tetragonal Hf5Fe4In in P4/mmm by r²SCAN → hafnium 5d occupation number per atom 3.1, normalized first moment of the occupied Hf 5d projected density of states about E_F -2.32 eV, iron 3d occupation number per atom 6.9, normalized first moment of the occupied Fe 3d projected density of states about E_F -1.70 eV, indium 5s occupation number per atom 1.0, normalized first moment of the occupied In 5s projected density of states about E_F -6.47 eV
BaSr2Ni in Pnna by r²SCAN → barium 5p occupation number per atom 6.0, normalized first moment of the occupied Ba 5p projected density of states about E_F -14.26 eV, nickel 3d occupation number per atom 9.2, normalized first moment of the occupied Ni 3d projected density of states about E_F -1.42 eV
tetragonal Cu2MnGaTe4 in I-42m by r2SCAN+rVV10 → gallium 4p occupation number per atom 1.9, tellurium 5s occupation number per atom 1.8, normalized first moment of the occupied Te 5s projected density of states about E_F -11.36 eV, tellurium 5p occupation number per atom 4.6, normalized first moment of the occupied Te 5p projected density of states about E_F -2.85 eV
monoclinic TlHgBr2F in P21/m by r2SCAN+rVV10 → thallium 6s occupation number per atom 1.9, mean energy of the filled thallium 6s states measured from the valence band edge -2.59 eV, thallium 6p occupation number per atom 0.6, mean energy of the filled thallium 6p states measured from the valence band edge -2.48 eV, mercury 5d occupation number per atom 10, mean energy of the filled mercury 5d states measured from the valence band edge -5.68 eV
LaUO2(CN2) in Cm by r²SCAN → nitrogen 2p occupation number per atom 3.8, mean energy of the filled nitrogen 2p states measured from the valence band edge -6.11 eV
monoclinic CaPb3I2Br6 in C2/m by r2SCAN+rVV10 → lead 6s occupation number per atom 2.0, mean energy of the filled lead 6s states measured from the valence band edge -6.68 eV, lead 6p occupation number per atom 1.4, iodine 5p occupation number per atom 5.3, mean energy of the filled iodine 5p states measured from the valence band edge -1.24 eV, bromine 4p occupation number per atom 5.5
orthorhombic NbRh2Zn in Pmmn by r²SCAN → niobium 4d occupation number per atom 4.2, normalized first moment of the occupied Nb 4d projected density of states about E_F -3.07 eV, rhodium 4d occupation number per atom 8.4, normalized first moment of the occupied Rh 4d projected density of states about E_F -2.97 eV, zinc 3d occupation number per atom 9.9, normalized first moment of the occupied Zn 3d projected density of states about E_F -7.42 eV
orthorhombic Ta5Nb6Sb in Immm by r²SCAN → antimony 5p occupation number per atom 3.4, normalized first moment of the occupied Sb 5p projected density of states about E_F -4.35 eV
orthorhombic EuSeO3 in Pnma by r²SCAN → oxygen 2p occupation number per atom 4.7, mean energy of the filled oxygen 2p states measured from the valence band edge -6.18 eV
VMnCoGa in P-43m by r²SCAN → gallium 4s occupation number per atom 1.2, normalized first moment of the occupied Ga 4s projected density of states about E_F -7.68 eV, gallium 4p occupation number per atom 2.8, normalized first moment of the occupied Ga 4p projected density of states about E_F -3.57 eV
tetragonal NiIr4ZnGa2 in P4/mmm by r²SCAN → nickel 3d occupation number per atom 8.6, normalized first moment of the occupied Ni 3d projected density of states about E_F -2.70 eV, iridium 5d occupation number per atom 8.2, normalized first moment of the occupied Ir 5d projected density of states about E_F -3.09 eV, zinc 3d occupation number per atom 10, normalized first moment of the occupied Zn 3d projected density of states about E_F -7.38 eV
Ba2Rh3AgSn4 in P-4m2 by r²SCAN → barium 5p occupation number per atom 6.0, normalized first moment of the occupied Ba 5p projected density of states about E_F -13.34 eV, rhodium 4d occupation number per atom 8.6, normalized first moment of the occupied Rh 4d projected density of states about E_F -2.02 eV, silver 4d occupation number per atom 9.8, normalized first moment of the occupied Ag 4d projected density of states about E_F -5.32 eV
tetragonal RbNaOsO4 in I-4 by r²SCAN → rubidium 4p occupation number per atom 6.0, mean energy of the filled rubidium 4p states measured from the valence band edge -10.30 eV, osmium 5d occupation number per atom 5.1, mean energy of the filled osmium 5d states measured from the valence band edge -5.40 eV, oxygen 2p occupation number per atom 4.8, mean energy of the filled oxygen 2p states measured from the valence band edge -3.74 eV
hexagonal SrNiAl9 in P63/mmc by r²SCAN → nickel 3d occupation number per atom 8.9, normalized first moment of the occupied Ni 3d projected density of states about E_F -3.07 eV, aluminum 3p occupation number per atom 2.2, normalized first moment of the occupied Al 3p projected density of states about E_F -3.85 eV
SrCaGa4 in Immm by r²SCAN → gallium 4s occupation number per atom 1.1, normalized first moment of the occupied Ga 4s projected density of states about E_F -6.57 eV, gallium 4p occupation number per atom 2.6, normalized first moment of the occupied Ga 4p projected density of states about E_F -2.23 eV
tetragonal Ti2Co2CuAl5 in P4/mbm by r²SCAN → titanium 3d occupation number per atom 2.9, normalized first moment of the occupied Ti 3d projected density of states about E_F -2.00 eV, cobalt 3d occupation number per atom 8.0, normalized first moment of the occupied Co 3d projected density of states about E_F -2.00 eV, copper 3d occupation number per atom 9.7, normalized first moment of the occupied Cu 3d projected density of states about E_F -3.64 eV
tetragonal MgHfPd2Cu2Al2 in P-4m2 by r²SCAN → hafnium 5d occupation number per atom 3.1, normalized first moment of the occupied Hf 5d projected density of states about E_F -2.99 eV, palladium 4d occupation number per atom 9.3, normalized first moment of the occupied Pd 4d projected density of states about E_F -3.96 eV, copper 3d occupation number per atom 9.7, normalized first moment of the occupied Cu 3d projected density of states about E_F -3.48 eV
rhombohedral Ag3TeSe in R-3m by r2SCAN+rVV10 → silver 4d occupation number per atom 9.8, normalized first moment of the occupied Ag 4d projected density of states about E_F -4.52 eV, tellurium 5s occupation number per atom 1.9, normalized first moment of the occupied Te 5s projected density of states about E_F -11.88 eV, tellurium 5p occupation number per atom 4.4, normalized first moment of the occupied Te 5p projected density of states about E_F -3.43 eV
orthorhombic Mg5PdIn6 in Immm by r²SCAN → palladium 4d occupation number per atom 9.5, normalized first moment of the occupied Pd 4d projected density of states about E_F -2.93 eV, indium 5s occupation number per atom 1.4, normalized first moment of the occupied In 5s projected density of states about E_F -5.55 eV, indium 5p occupation number per atom 2.7, normalized first moment of the occupied In 5p projected density of states about E_F -3.18 eV
triclinic Na7U5Si4O24 in P-1 by r2SCAN+U → oxygen 2p occupation number per atom 4.8, mean energy of the filled oxygen 2p states measured from the valence band edge -4.10 eV
C6H5ClN2O2 in P-1 by r2SCAN+rVV10 → carbon 2p occupation number per atom 2.6, mean energy of the filled carbon 2p states measured from the valence band edge -5.15 eV, hydrogen 1s occupation number per atom 0.6, mean energy of the filled hydrogen 1s states measured from the valence band edge -6.66 eV, oxygen 2p occupation number per atom 4.4, mean energy of the filled oxygen 2p states measured from the valence band edge -3.71 eV
monoclinic C4H6K2MoO11 in P21 by r2SCAN+U+rVV10 → potassium 3p occupation number per atom 6.0, mean energy of the filled potassium 3p states measured from the valence band edge -11.58 eV, molybdenum 4d occupation number per atom 3.3, mean energy of the filled molybdenum 4d states measured from the valence band edge -4.39 eV, hydrogen 1s occupation number per atom 0.5, mean energy of the filled hydrogen 1s states measured from the valence band edge -5.97 eV
monoclinic BaPtSn in C2/m by r²SCAN → tin 5p occupation number per atom 3.2, normalized first moment of the occupied Sn 5p projected density of states about E_F -2.53 eV
Ag2ScSn3Se6 in C2/m by r²SCAN → silver 4d occupation number per atom 9.9, normalized first moment of the occupied Ag 4d projected density of states about E_F -3.79 eV, scandium 3d occupation number per atom 1.6, tin 5s occupation number per atom 1.8, normalized first moment of the occupied Sn 5s projected density of states about E_F -5.98 eV, tin 5p occupation number per atom 1.7
orthorhombic CaTcO3 in Pnma by r²SCAN → technetium 4d occupation number per atom 4.8, mean energy of the filled technetium 4d states measured from the valence band edge -3.64 eV, oxygen 2p occupation number per atom 5.1, mean energy of the filled oxygen 2p states measured from the valence band edge -4.07 eV
monoclinic La6CoNi2 in P21/c by r²SCAN → lanthanum 5d occupation number per atom 2.3, normalized first moment of the occupied La 5d projected density of states about E_F -1.51 eV, lanthanum 4f occupation number per atom 0.2, normalized first moment of the occupied La 4f projected density of states about E_F -1.39 eV, cobalt 3d occupation number per atom 7.9, normalized first moment of the occupied Co 3d projected density of states about E_F -1.83 eV
Cs2AgBi in Cmcm by r2SCAN+rVV10 → bismuth 6p occupation number per atom 4.5, mean energy of the filled bismuth 6p states measured from the valence band edge -0.80 eV
triclinic InICl2 in P-1 by r2SCAN+rVV10 → indium 5s occupation number per atom 0.9, mean energy of the filled indium 5s states measured from the valence band edge -5.82 eV, indium 5p occupation number per atom 1.5, iodine 5p occupation number per atom 5.1, mean energy of the filled iodine 5p states measured from the valence band edge -0.95 eV, chlorine 3p occupation number per atom 5.4
trigonal CsCaAsI6 in P312 by r2SCAN+rVV10 → cesium 5p occupation number per atom 6.0, mean energy of the filled cesium 5p states measured from the valence band edge -7.25 eV, arsenic 4s occupation number per atom 2.0, mean energy of the filled arsenic 4s states measured from the valence band edge -9.68 eV, arsenic 4p occupation number per atom 2.6, iodine 5p occupation number per atom 5.4
tetragonal Sc3CuAu2 in P4/mmm by r²SCAN → scandium 3d occupation number per atom 1.9, normalized first moment of the occupied Sc 3d projected density of states about E_F -2.22 eV, copper 3d occupation number per atom 9.7, normalized first moment of the occupied Cu 3d projected density of states about E_F -3.26 eV, gold 5d occupation number per atom 9.6, normalized first moment of the occupied Au 5d projected density of states about E_F -5.27 eV
tetragonal ScMgPt4Ga2 in P4/mmm by r²SCAN → scandium 3d occupation number per atom 1.9, normalized first moment of the occupied Sc 3d projected density of states about E_F -3.32 eV, platinum 5d occupation number per atom 9.1, normalized first moment of the occupied Pt 5d projected density of states about E_F -3.75 eV, gallium 4s occupation number per atom 1.3, normalized first moment of the occupied Ga 4s projected density of states about E_F -7.46 eV
tetragonal BaPt2Bi2 in I4/mmm by r2SCAN+rVV10 → barium 5p occupation number per atom 6.0, normalized first moment of the occupied Ba 5p projected density of states about E_F -13.66 eV, platinum 5d occupation number per atom 9.1, normalized first moment of the occupied Pt 5d projected density of states about E_F -3.02 eV, bismuth 6s occupation number per atom 1.8, normalized first moment of the occupied Bi 6s projected density of states about E_F -11.07 eV